Relaxed structures from a DFT study of these cases:
- a Si dangling bond (backed by two Si and one O) with added O near the interface of HfO2/SiO2 on Si(001)
- a Si dangling bond (backed by two Si and one O) near the interface of HfO2/SiO2 on Si(001)

They can include metastable forms and reference structures, such as a clean host or a free molecule. Learned potentials proposed many of the starting structures, and made any amorphous part.

A periodic cell (H3Hf33O131Si122, charge -1), relaxed in r2SCAN:
289
Lattice="10.8885 0 0 0 10.8885 0 1.0762 -0.3654 37.9438" pbc="T T T"
O 2.829 2.757 0.126
O 8.333 8.089 0.177
Si 4.137 9.444 0.16
Si 4.023 3.861 0.276
Si 9.455 9.262 0.257
Si 1.591 1.729 0.408
Si 2.006 7.059 0.367
Si 7.18 6.983 0.488
Si 7.516 1.802 0.562
Si 9.175 3.587 0.605
Si 2.843 0.02 1.522
Si 0.24 8.148 1.536
Si 5.662 2.769 1.631
Si 8.472 0.013 1.705
Si 3.032 5.473 1.713
Si 5.583 8.237 1.651
Si 0.098 2.768 1.839
Si 8.293 5.393 1.785
Si 4.244 1.356 2.928
Si 9.776 6.797 2.984
Si 1.545 9.549 2.959
Si 7.006 9.55 3.003
Si 6.916 4.097 3.138
Si 1.562 4.159 3.054
Si 4.364 6.827 3.089
Si 9.782 1.29 3.176
Si 5.619 0.022 4.345
Si 2.93 2.73 4.349
Si 2.914 8.192 4.35
Si 8.39 8.171 4.345
Si 8.343 2.701 4.42
Si 0.211 5.49 4.423
Si 5.636 5.47 4.508
Si 0.261 10.83 4.469
Si 4.28 9.543 5.737
Si 1.603 1.371 5.767
Si 6.969 1.356 5.755
Si 4.246 4.079 5.778
Si 9.728 4.09 5.755
Si 7.052 6.834 5.784
Si 1.569 6.851 5.757
Si 9.729 9.499 5.772
Si 2.948 0.017 7.14
Si 8.354 -0.005 7.093
Si 0.21 2.726 7.114
Si 5.631 2.728 7.117
Si 8.388 5.449 7.145
Si 2.905 5.471 7.113
Si 5.655 8.191 7.117
Si 11.089 8.16 7.141
Si 4.31 1.379 8.508
Si 9.71 1.359 8.459
Si 1.557 4.115 8.476
Si 6.994 4.08 8.481
Si 4.289 6.808 8.475
Si 9.741 6.807 8.52
Si 1.565 9.528 8.482
Si 7.021 9.545 8.489
Si 11.051 -0.022 9.816
Si 8.343 2.706 9.839
Si 2.95 2.783 9.824
Si 5.643 5.445 9.848
Si 2.945 8.179 9.844
Si 5.688 0.024 9.857
Si 11.094 5.443 9.873
Si 8.363 8.176 9.865
Si 1.555 1.38 11.065
Si 9.679 4.083 11.187
Si 1.58 6.82 11.21
Si 6.984 6.815 11.214
Si 4.347 9.536 11.189
Si 7.022 1.358 11.278
Si 4.312 4.105 11.263
Si 9.701 9.536 11.258
Si 2.959 0.085 12.398
Si 11.056 2.656 12.429
Si 2.96 5.514 12.601
Si 8.334 5.46 12.571
Si 5.674 8.181 12.626
Si 11.104 8.173 12.575
Si 8.325 -0.039 12.691
Si 5.672 2.729 12.653
Si 1.524 4.04 13.711
Si 1.663 9.607 13.749
Si 4.274 1.312 13.93
Si 9.78 1.325 13.927
Si 9.727 6.814 13.932
Si 7.008 4.12 14.029
Si 4.249 6.917 14.047
Si 6.997 9.482 14.152
Si 2.619 2.517 15.068
Si 10.932 5.181 15.074
Si 0.553 0.185 15.168
Si 8.723 2.967 15.191
Si 3.274 8.773 15.224
Si 5.09 10.4 15.241
Si 5.846 5.766 15.313
Si 8.236 7.846 15.463
O 1.562 1.392 15.621
O 9.841 4.082 15.688
O 7.055 6.766 15.778
H 0.833 5.807 16.159
O 3.05 3.332 16.411
O 8.171 2.191 16.524
H 5.363 -0.058 16.643
O 11.194 10.253 16.575
O 5.106 5.41 16.725
O 2.487 8.655 16.697
O 8.905 8.104 16.955
Si 1.281 9.367 17.544
O 6.467 3.554 17.905
Si 7.853 2.723 18.017
Si 2.584 3.387 17.959
O 10.023 5.921 17.996
O 1.061 3.983 18.084
Si 5.306 4.656 18.13
Si 9.78 7.513 18.197
O 11.221 8.251 18.234
O 9.218 3.479 18.51
O 2.673 1.904 18.575
O 3.818 4.218 18.642
Si 10.494 4.504 18.651
O 1.96 10.266 18.708
O 7.444 1.511 18.981
O 5.94 5.583 19.3
Si 2.066 0.769 19.535
O 8.999 7.755 19.631
O 0.565 1.29 19.902
O 6.664 10.083 19.996
O 10.72 4.756 20.222
Si 7.53 0.557 20.268
O 9.127 0.269 20.449
Si 6.388 5.201 20.813
O 2.933 0.595 20.883
Si 10.388 1.046 21.067
O 7.832 4.541 21.082
Si 9.199 8.005 21.226
Hf 5.998 8.813 21.329
O 5.285 4.169 21.445
O 6.389 6.675 21.513
O 10.373 8.963 21.585
O 7.077 1.222 21.66
O 3.252 5.769 21.667
Hf 9.72 4.478 21.836
O 10.031 2.432 21.908
O 4.143 8.242 21.866
O 9.322 6.593 22.078
O 7.863 8.587 22.061
O 2.855 3.154 22.176
Si 3.89 4.379 22.201
O 1.548 7.706 22.157
O 11.037 0.291 22.347
Si 3.015 7.199 22.372
O 5.388 10.292 22.588
Hf 3.153 1.045 22.799
O 11.295 4.825 23.15
Hf 0.692 9.244 23.131
Hf 7.588 6.654 23.341
O 2.584 9.965 23.292
Hf 6.58 0.861 23.551
O 4.906 1.972 23.593
O 1.591 1.822 23.737
O 6.474 5.026 23.818
O 3.84 4.618 23.855
Hf 10.436 1.548 23.974
O 8.41 1.993 24.012
O 8.863 4.879 23.953
O 3.352 7.226 24.045
O 5.882 7.636 24.035
Hf 4.436 9.211 24.14
Hf 1.847 3.837 24.182
Hf 10.432 6.043 24.743
O 11.464 7.838 24.665
O 10.636 10.608 24.741
O 8.734 7.466 24.794
O 6.222 10.159 24.903
Hf 7.502 3.62 25.016
Hf 5.044 5.939 24.987
O 3.719 0.345 25.059
O 11.004 3.084 25.265
O 1.385 5.492 25.468
O 6.584 1.684 25.553
Hf 4.546 2.208 25.735
O 2.721 3.018 25.901
O 5.588 4.024 25.924
Hf 2.16 7.327 26.017
O 3.72 8.783 26.038
O 6.704 6.282 26.321
O 3.763 6.035 26.505
O 8.602 9.78 26.529
O 9.796 6.006 26.614
Hf 6.815 -0.238 26.775
O 1.459 0.782 26.846
Hf 8.301 7.597 26.796
Hf 10.521 10.427 26.801
O 7.999 3.77 26.903
O 1.284 9.128 26.872
Hf 3.02 10.481 26.918
O 9.925 1.461 27.034
Hf 0.943 2.721 27.172
O 4.697 0.889 27.353
O 6.496 8.822 27.567
Hf 6.514 4.924 27.897
O 9.975 7.958 28.024
O 1.954 6.916 28.07
O 7.271 1.143 28.197
O 10.393 3.925 28.2
O 2.247 3.802 28.317
Hf 8.88 2.505 28.385
O 4.912 3.671 28.445
Hf 3.384 5.48 28.498
O 8.027 6.184 28.545
Hf 9.959 5.863 28.764
O 5.229 6.395 28.846
O 2.779 9.731 28.874
O 10.625 10.344 28.876
Hf 0.84 8.521 28.986
Hf 5.602 1.887 29.219
O 0.931 1.878 29.335
O 7.307 3.485 29.403
Hf 5.761 8.336 29.406
O 5.417 10.5 29.666
O 3.728 1.518 29.889
O 11.082 6.943 30.108
Hf 2.358 2.983 30.206
O 9.293 1.899 30.268
O 2.908 5.124 30.376
O 7.379 8.19 30.37
Hf 3.613 10.373 30.537
Hf 10.906 0.501 30.592
O 9.544 4.69 30.727
O 4.41 8.488 30.903
O 0.924 9.372 30.886
O 5.847 2.522 31.233
Hf 7.933 3.26 31.406
O 1.942 0.871 31.599
O 1.054 3.702 31.645
Si 7.715 8.401 31.941
Si 10.578 4.52 31.952
O 3.501 3.393 32.062
O 7.061 4.939 32.067
O 9.181 7.845 32.186
Hf 11.175 7.882 32.157
O 9.881 0.1 32.266
O 2.405 7.23 32.268
O 7.47 9.954 32.282
Si 4.827 2.609 32.513
Hf 2.524 5.204 32.471
O 7.802 1.701 32.594
O 11.242 5.828 32.615
O 3.194 9.846 32.698
O 6.506 7.593 32.76
Si 8.404 0.246 32.916
O 4.254 1.118 32.852
O 4.716 5.959 32.948
Si 2.738 0.486 32.996
O 9.743 3.606 33.038
Hf 4.057 7.974 33.012
Si 6.369 5.942 33.099
O 5.429 3.323 33.842
O 11.183 8.725 33.938
O 1.909 0.788 34.306
O 2.422 5.19 34.423
O 8.258 0.059 34.527
O 7.172 5.823 34.506
Si 9.958 3.431 34.714
O 3.377 7.601 34.822
O 11.491 2.887 35.043
O 8.76 2.497 35.198
O 9.239 7.46 35.224
O 3.476 2.54 35.306
O 9.62 4.909 35.259
Si 1.942 1.966 35.439
Si 5.107 2.796 35.379
Si 10.729 8.134 35.368
O 6.203 1.594 35.51
Si 8.469 6.056 35.476
Si 2.41 6.436 35.458
Si 7.795 1.215 35.561
O 11.788 6.961 35.715
O 5.417 3.817 36.612
O 10.798 9.216 36.601
O 1.84 1.286 36.901
O 2.832 5.872 36.917
O 5.892 9.685 36.852
O 8.232 0.813 37.042
O 7.865 5.971 36.975
H 10.726 3.627 37.209
O 4.074 7.894 37.874

A periodic cell (H3Hf33O131Si122, charge -1), relaxed in r2SCAN:
289
Lattice="10.8885 0 0 0 10.8885 0 1.0762 -0.3654 37.9438" pbc="T T T"
O 2.804 2.833 0.148
Si 4.063 3.875 0.243
O 8.334 8.024 0.19
Si 9.438 9.218 0.183
Si 4.28 9.545 0.226
Si 2.181 7.175 0.275
Si 1.59 1.767 0.365
Si 7.447 1.862 0.464
Si 9.187 3.596 0.511
Si 7.202 6.892 0.463
Si 0.32 8.185 1.423
Si 2.906 0.106 1.496
Si 8.47 0.047 1.567
Si 5.669 8.238 1.635
Si 5.692 2.838 1.662
Si 3.099 5.542 1.653
Si 0.097 2.797 1.791
Si 8.354 5.375 1.78
Si 4.295 1.411 2.933
Si 9.854 6.825 2.91
Si 1.592 9.578 2.89
Si 1.588 4.213 2.977
Si 7.07 9.6 2.956
Si 9.77 1.31 3.094
Si 4.392 6.87 3.071
Si 6.96 4.139 3.154
Si 5.663 0.047 4.318
Si 2.948 2.79 4.306
Si 2.939 8.233 4.32
Si 8.456 8.203 4.281
Si 0.287 -0.015 4.388
Si 8.372 2.715 4.398
Si 0.254 5.523 4.379
Si 5.683 5.532 4.494
Si 1.622 1.413 5.711
Si 7.003 1.379 5.737
Si 4.279 4.126 5.741
Si 9.766 4.119 5.713
Si 1.602 6.881 5.725
Si 7.108 6.889 5.75
Si 9.779 9.534 5.719
Si 4.314 9.576 5.707
Si 8.398 0.019 7.059
Si 2.971 0.058 7.094
Si 0.24 2.76 7.08
Si 5.658 2.763 7.083
Si 2.94 5.508 7.086
Si 8.426 5.481 7.107
Si 0.235 8.193 7.106
Si 5.695 8.228 7.087
Si 9.743 1.391 8.429
Si 1.589 4.147 8.444
Si 7.025 4.115 8.446
Si 4.327 6.842 8.446
Si 1.598 9.564 8.447
Si 4.333 1.414 8.473
Si 9.774 6.839 8.488
Si 7.059 9.578 8.461
Si 11.082 0.009 9.788
Si 5.716 0.058 9.823
Si 8.371 2.737 9.808
Si 2.977 2.815 9.798
Si 5.675 5.474 9.822
Si 11.123 5.472 9.843
Si 2.977 8.213 9.812
Si 8.393 8.202 9.839
Si 1.584 1.41 11.041
Si 7.047 1.39 11.25
Si 4.34 4.135 11.238
Si 9.707 4.113 11.161
Si 1.61 6.85 11.18
Si 7.014 6.841 11.192
Si 4.378 9.567 11.162
Si 9.731 9.563 11.23
Si 2.989 0.115 12.374
Si 11.081 2.684 12.407
Si 11.131 8.197 12.549
Si 5.698 2.757 12.63
Si 2.985 5.542 12.577
Si 8.36 5.484 12.553
Si 5.701 8.207 12.603
Si 8.349 -0.012 12.662
Si 1.549 4.069 13.691
Si 1.69 9.632 13.719
Si 4.297 1.342 13.91
Si 9.801 1.35 13.903
Si 9.754 6.84 13.913
Si 7.032 4.143 14.013
Si 4.274 6.944 14.028
Si 7.024 9.507 14.13
Si 0.572 0.203 15.14
Si 2.638 2.543 15.055
Si 10.953 5.204 15.06
Si 8.741 2.983 15.182
Si 3.295 8.802 15.204
Si 5.115 10.427 15.217
Si 5.865 5.787 15.302
Si 8.262 7.87 15.449
O 1.583 1.409 15.583
O 9.859 4.103 15.659
O 7.076 6.79 15.744
H 0.851 5.83 16.146
O 3.051 3.349 16.403
O 8.193 2.203 16.51
O 11.211 10.268 16.54
H 5.393 -0.029 16.617
O 5.128 5.432 16.712
O 2.505 8.687 16.669
O 8.925 8.123 16.937
Si 1.296 9.392 17.525
O 6.472 3.558 17.863
Si 7.862 2.733 18.009
Si 2.585 3.409 17.956
O 10.035 5.943 17.985
O 1.065 4.013 18.071
Si 5.322 4.667 18.118
Si 9.796 7.535 18.192
O 11.239 8.27 18.204
O 9.221 3.503 18.487
O 2.663 1.929 18.575
O 3.829 4.237 18.621
Si 10.498 4.526 18.654
O 1.969 10.296 18.681
O 7.451 1.526 18.976
O 5.963 5.58 19.288
Si 2.062 0.788 19.538
O 9.02 7.788 19.619
O 11.443 1.288 19.901
O 6.647 10.103 20
O 10.718 4.769 20.222
Si 7.519 0.574 20.275
O 9.116 0.284 20.457
Si 6.392 5.212 20.815
O 2.929 0.608 20.881
Si 10.38 1.057 21.078
O 7.832 4.544 21.078
Si 9.2 8.025 21.224
Hf 5.985 8.833 21.346
O 5.276 4.189 21.436
O 6.39 6.691 21.5
O 10.376 8.977 21.594
O 7.058 1.244 21.66
O 3.241 5.783 21.67
Hf 9.719 4.491 21.848
O 4.13 8.251 21.838
O 10.03 2.448 21.905
O 9.312 6.606 22.059
O 7.863 8.606 22.052
O 2.856 3.163 22.174
Si 3.884 4.394 22.202
O 1.539 7.715 22.177
O 11.027 0.303 22.358
Si 3.01 7.214 22.378
O 5.37 10.311 22.6
Hf 3.151 1.057 22.806
O 11.297 4.84 23.153
Hf 0.687 9.257 23.154
Hf 7.588 6.673 23.338
O 2.581 9.976 23.295
Hf 6.574 0.878 23.561
O 4.895 1.982 23.604
O 1.589 1.834 23.738
O 6.473 5.046 23.809
O 3.835 4.635 23.855
O 8.864 4.895 23.945
Hf 10.434 1.554 23.993
O 8.408 2.003 24.011
O 5.88 7.66 24.022
O 3.358 7.248 24.05
Hf 1.846 3.849 24.192
Hf 4.426 9.235 24.166
O 11.468 7.851 24.686
Hf 10.433 6.056 24.752
O 8.741 7.483 24.783
O 10.646 10.621 24.759
O 6.217 10.175 24.911
Hf 7.5 3.636 25.021
Hf 5.044 5.954 24.987
O 3.707 0.351 25.076
O 11.002 3.098 25.267
O 1.384 5.503 25.481
O 6.581 1.699 25.554
Hf 4.541 2.22 25.751
O 2.717 3.031 25.907
O 5.587 4.037 25.905
Hf 2.16 7.333 26.049
O 3.717 8.794 26.062
O 6.708 6.29 26.309
O 3.768 6.039 26.516
O 8.603 9.796 26.526
O 9.779 6.014 26.613
Hf 6.814 -0.234 26.786
Hf 8.302 7.612 26.79
Hf 10.514 10.451 26.843
O 1.457 0.797 26.87
O 7.998 3.782 26.906
O 1.279 9.141 26.9
O 9.917 1.484 27.037
Hf 3.009 10.489 26.95
Hf 0.926 2.732 27.184
O 4.703 0.891 27.357
O 6.523 8.812 27.566
Hf 6.511 4.935 27.896
O 9.969 7.959 28.035
O 1.967 6.927 28.096
O 7.276 1.158 28.185
O 10.384 3.939 28.184
O 2.235 3.792 28.335
Hf 8.88 2.52 28.413
O 4.901 3.666 28.395
Hf 3.385 5.474 28.516
O 8.001 6.23 28.554
Hf 9.936 5.865 28.773
O 5.238 6.385 28.865
O 2.732 9.76 28.918
O 10.588 10.356 28.899
Hf 11.696 8.545 29.012
Hf 5.611 1.915 29.196
O 0.867 1.879 29.377
O 7.278 3.485 29.392
Hf 5.844 8.329 29.424
O 5.441 10.479 29.63
O 3.734 1.503 29.868
O 11.09 6.917 30.107
Hf 2.336 2.926 30.205
O 9.221 1.888 30.301
O 2.959 5.056 30.397
O 7.418 8.337 30.458
Hf 3.663 10.384 30.528
Hf 10.822 0.483 30.715
O 9.546 4.699 30.661
O 4.432 8.473 30.864
O 11.671 9.355 30.931
O 5.807 2.531 31.213
Hf 7.904 3.192 31.447
O 1.911 0.851 31.597
O 1.047 3.674 31.629
Si 10.56 4.49 31.889
Si 7.769 8.509 32.045
O 3.479 3.314 32.139
O 7.096 4.934 32.074
Hf 11.133 7.796 32.139
O 2.402 7.162 32.218
O 9.166 7.75 32.233
O 9.887 0.26 32.434
Si 4.824 2.516 32.521
Hf 2.507 5.139 32.459
O 7.707 10.028 32.464
O 11.226 5.754 32.633
O 3.135 9.774 32.644
O 7.646 1.714 32.676
O 4.248 1 32.764
O 6.516 7.619 32.785
O 9.694 3.538 32.905
O 4.744 5.927 32.906
Hf 4.068 7.919 32.901
Si 2.713 0.415 32.966
Si 6.392 5.953 33.074
Si 8.457 0.462 33.367
O 5.444 3.092 33.913
O 11.177 8.529 33.969
O 1.965 0.714 34.326
O 2.496 5.218 34.412
O 9.305 1.532 34.545
Si 9.911 2.984 34.501
O 7.103 5.771 34.53
O 7.576 -0.183 34.724
O 3.457 7.656 34.778
O 11.504 2.879 34.973
O 9.42 6.949 35.237
O 3.318 2.688 35.312
O 9.192 4.238 35.29
Si 1.885 1.939 35.4
Si 4.942 2.673 35.416
Si 2.558 6.459 35.426
Si 10.761 7.891 35.372
Si 8.426 5.682 35.471
O 5.504 1.19 35.758
O 1.063 6.92 35.863
Si 6.805 0.235 36.051
O 10.668 9.082 36.512
O 5.482 3.698 36.576
O 1.838 1.257 36.881
O 3.118 5.929 36.861
O 6.171 9.846 36.905
O 7.837 1.04 37.008
O 7.867 5.803 37.002
H 10.775 3.696 37.149
O 4.248 8.042 37.746

A periodic cell (H3Hf33O131Si122, net moment 1 μB), relaxed in r2SCAN:
289
Lattice="10.8885 0 0 0 10.8885 0 1.0762 -0.3654 37.9438" pbc="T T T"
O 2.835 2.751 0.153
O 8.321 8.107 0.202
Si 9.456 9.271 0.243
Si 4.141 9.435 0.208
Si 4.029 3.861 0.265
Si 1.592 1.73 0.391
Si 2.003 7.052 0.359
Si 7.519 1.803 0.545
Si 7.186 6.982 0.467
Si 9.184 3.589 0.591
Si 0.238 8.149 1.53
Si 2.834 0.034 1.582
Si 5.67 2.773 1.627
Si 8.475 0.02 1.702
Si 3.029 5.467 1.71
Si 5.604 8.214 1.705
Si 8.301 5.39 1.796
Si 0.097 2.764 1.852
Si 4.263 1.368 2.942
Si 9.778 6.803 2.981
Si 1.531 9.536 2.972
Si 7.017 9.567 3.013
Si 6.914 4.099 3.139
Si 1.565 4.157 3.052
Si 4.343 6.817 3.103
Si 9.776 1.291 3.181
Si 5.624 0.029 4.367
Si 2.927 2.734 4.364
Si 8.34 2.707 4.432
Si 0.207 5.487 4.427
Si 2.904 8.191 4.374
Si 8.394 8.169 4.358
Si 5.638 5.468 4.52
Si 0.255 10.837 4.482
Si 4.28 9.544 5.748
Si 1.603 1.371 5.776
Si 6.975 1.36 5.771
Si 4.248 4.081 5.789
Si 9.727 4.091 5.762
Si 1.563 6.843 5.769
Si 7.051 6.835 5.79
Si 9.73 9.499 5.782
Si 8.357 -0.003 7.109
Si 0.209 2.728 7.126
Si 5.632 2.729 7.132
Si 2.904 5.469 7.128
Si 5.656 8.191 7.13
Si 2.947 0.017 7.154
Si 8.388 5.449 7.157
Si 11.088 8.157 7.155
Si 4.309 1.379 8.518
Si 9.712 1.361 8.471
Si 1.557 4.114 8.486
Si 6.995 4.081 8.492
Si 4.289 6.808 8.485
Si 9.739 6.807 8.531
Si 1.565 9.527 8.492
Si 7.023 9.545 8.498
Si 11.052 -0.022 9.828
Si 2.95 2.783 9.836
Si 5.689 0.024 9.866
Si 8.343 2.706 9.851
Si 5.644 5.446 9.86
Si 11.092 5.441 9.884
Si 2.945 8.178 9.855
Si 8.363 8.176 9.877
Si 1.558 1.378 11.073
Si 9.679 4.082 11.197
Si 1.58 6.819 11.218
Si 6.986 6.813 11.225
Si 4.349 9.534 11.197
Si 7.022 1.357 11.287
Si 4.313 4.104 11.273
Si 9.702 9.536 11.267
Si 2.963 0.084 12.406
Si 11.058 2.653 12.436
Si 2.96 5.513 12.608
Si 8.335 5.458 12.582
Si 5.676 8.181 12.634
Si 11.105 8.172 12.583
Si 8.325 -0.04 12.7
Si 5.673 2.728 12.662
Si 1.525 4.04 13.715
Si 1.664 9.606 13.752
Si 4.274 1.311 13.937
Si 9.782 1.323 13.932
Si 9.729 6.813 13.938
Si 7.008 4.118 14.037
Si 4.249 6.918 14.052
Si 6.998 9.481 14.16
Si 2.619 2.518 15.075
Si 10.936 5.181 15.082
Si 0.554 0.182 15.174
Si 8.725 2.964 15.198
Si 3.273 8.772 15.23
Si 5.09 10.4 15.248
Si 5.843 5.765 15.32
Si 8.238 7.845 15.469
O 1.565 1.389 15.617
O 9.841 4.081 15.683
O 7.056 6.763 15.77
H 0.841 5.81 16.161
O 3.049 3.338 16.409
O 8.176 2.183 16.523
H 5.367 -0.054 16.647
O 11.194 10.244 16.571
O 5.098 5.415 16.725
O 2.485 8.651 16.695
O 8.909 8.101 16.952
Si 1.279 9.361 17.548
O 6.468 3.557 17.878
Si 7.85 2.722 18.017
Si 2.583 3.386 17.96
O 10.021 5.915 17.984
O 1.059 3.981 18.076
Si 5.306 4.653 18.129
Si 9.781 7.505 18.199
O 11.222 8.242 18.23
O 9.216 3.477 18.505
O 2.675 1.898 18.562
O 3.819 4.214 18.64
Si 10.493 4.5 18.65
O 1.96 10.264 18.702
O 7.429 1.514 18.977
O 5.945 5.577 19.293
Si 2.067 0.769 19.53
O 8.998 7.746 19.626
O 0.566 1.292 19.891
O 6.663 10.08 19.984
O 10.721 4.758 20.218
Si 7.528 0.553 20.261
O 9.127 0.272 20.428
Si 6.388 5.198 20.81
O 2.934 0.594 20.875
Si 10.386 1.046 21.055
O 7.831 4.538 21.075
Si 9.196 8.002 21.222
Hf 5.996 8.812 21.321
O 5.283 4.166 21.437
O 6.386 6.673 21.506
O 10.37 8.964 21.573
O 7.08 1.216 21.654
O 3.251 5.767 21.66
Hf 9.717 4.476 21.831
O 10.028 2.431 21.896
O 4.142 8.241 21.865
O 9.321 6.592 22.074
O 1.546 7.704 22.148
O 7.86 8.585 22.054
O 2.852 3.152 22.167
Si 3.888 4.376 22.192
O 11.035 0.29 22.335
Si 3.012 7.196 22.364
O 5.384 10.293 22.58
Hf 3.152 1.044 22.792
O 11.292 4.823 23.143
Hf 0.69 9.243 23.12
Hf 7.584 6.652 23.333
O 2.581 9.965 23.285
Hf 6.578 0.859 23.543
O 4.904 1.972 23.586
O 1.589 1.821 23.73
O 3.838 4.614 23.848
O 6.47 5.023 23.814
O 8.86 4.876 23.945
Hf 10.434 1.549 23.96
O 8.408 1.993 24.005
O 3.347 7.222 24.039
O 5.878 7.632 24.029
Hf 4.434 9.208 24.129
Hf 1.845 3.837 24.173
Hf 10.429 6.042 24.733
O 11.461 7.838 24.656
O 10.634 10.61 24.731
O 8.73 7.464 24.786
O 6.219 10.157 24.894
Hf 7.501 3.619 25.009
Hf 5.04 5.937 24.98
O 3.716 0.345 25.052
O 11 3.083 25.256
O 6.581 1.682 25.547
O 1.38 5.49 25.462
Hf 4.542 2.209 25.724
O 2.717 3.019 25.896
O 5.586 4.023 25.923
Hf 2.155 7.326 26.006
O 3.715 8.782 26.029
O 6.699 6.283 26.317
O 3.759 6.034 26.501
O 8.601 9.779 26.521
O 9.791 6.005 26.606
Hf 6.816 -0.239 26.763
O 1.455 0.783 26.843
Hf 8.298 7.596 26.785
Hf 10.52 10.429 26.788
O 7.995 3.768 26.899
O 1.28 9.128 26.864
Hf 3.019 10.482 26.905
O 9.923 1.462 27.028
Hf 0.939 2.723 27.159
O 4.691 0.894 27.349
O 6.495 8.823 27.559
Hf 6.509 4.925 27.888
O 9.973 7.954 28.018
O 1.943 6.912 28.064
O 7.266 1.141 28.19
O 10.389 3.923 28.196
O 2.242 3.802 28.314
Hf 8.875 2.505 28.373
O 4.905 3.673 28.445
Hf 3.378 5.481 28.488
O 8.024 6.18 28.541
Hf 9.956 5.864 28.751
O 5.223 6.396 28.842
O 2.776 9.725 28.862
O 10.621 10.342 28.869
Hf 0.836 8.522 28.973
Hf 5.597 1.886 29.205
O 0.928 1.878 29.337
O 7.3 3.481 29.398
Hf 5.762 8.335 29.394
O 5.408 10.494 29.657
O 3.726 1.515 29.893
O 11.073 6.948 30.108
Hf 2.357 2.981 30.197
O 9.284 1.895 30.264
O 2.904 5.127 30.374
O 7.378 8.195 30.366
Hf 3.604 10.369 30.522
Hf 10.901 0.501 30.58
O 9.539 4.683 30.729
O 4.408 8.484 30.898
O 0.929 9.373 30.878
O 5.849 2.514 31.231
Hf 7.929 3.256 31.391
O 1.94 0.871 31.599
O 1.056 3.703 31.645
Si 10.579 4.52 31.948
Si 7.712 8.408 31.934
O 3.502 3.395 32.061
O 7.065 4.936 32.068
Hf 11.169 7.881 32.135
O 9.176 7.853 32.194
O 9.881 0.097 32.263
O 2.401 7.229 32.263
O 7.463 9.959 32.286
Si 4.828 2.608 32.505
Hf 2.52 5.203 32.456
O 7.808 1.71 32.606
O 11.238 5.829 32.614
O 3.199 9.848 32.696
O 6.504 7.595 32.756
Si 8.406 0.249 32.908
O 4.253 1.126 32.872
O 4.718 5.957 32.945
Si 2.74 0.486 32.988
O 9.755 3.606 33.045
Hf 4.059 7.973 32.983
Si 6.369 5.944 33.088
O 5.43 3.325 33.84
O 11.195 8.719 33.931
O 1.914 0.788 34.306
O 2.422 5.195 34.42
O 8.265 0.062 34.525
O 7.176 5.829 34.502
Si 9.967 3.436 34.708
O 3.391 7.614 34.819
O 11.497 2.891 35.06
O 8.773 2.505 35.217
O 9.249 7.462 35.236
O 3.482 2.541 35.328
O 9.627 4.91 35.272
Si 1.947 1.967 35.428
Si 5.112 2.797 35.366
Si 2.423 6.448 35.438
Si 10.743 8.134 35.355
Si 7.805 1.223 35.548
O 6.21 1.597 35.519
Si 8.475 6.057 35.459
O 11.805 6.976 35.739
O 5.419 3.814 36.612
O 10.794 9.222 36.596
O 1.845 1.282 36.899
O 2.858 5.885 36.905
O 8.232 0.808 37.036
O 7.863 5.979 36.966
O 5.933 9.733 36.955
H 10.757 3.654 37.213
O 4.087 7.9 37.919
